compound; system; functional; remark; bond distance R(I–Ti) [Å]; z − z(top heavy atom of the adsorbate-free surface) [Å]
pristine α-Al2O3(0001); I atom (bonded to Ti) of intact adsorbed TiI4, coverage 0.73 per nm²; r2SCAN+rVV10; "partly dissociated, with a bond stretched by over 18%; at best metastable, as a reacted form is lower"; 2.73; 2.8